Computed values

We ran rev-vdW-DF2 on iron selenide (FeSe) (Cmme) (+1.2% biaxial strain in the (001) plane) and found that its net magnetic moment μ is 0.0 μ_B/atom.
When ordered Hf0.25Ti0.75O2 (Pm) (+1% biaxial strain in the (001) plane) is calculated with GFN1-xTB (tight binding) (remark: doubtful: it relaxed to a cell whose proportions differ from the given one's by over 8%), the reciprocal of the direction-averaged inverse hole effective mass is 1.569 m0, the E(ε) − E(0) is 0.495 meV per atom and the average of the two in-plane principal stresses (tension taken as positive) is 0.512 GPa.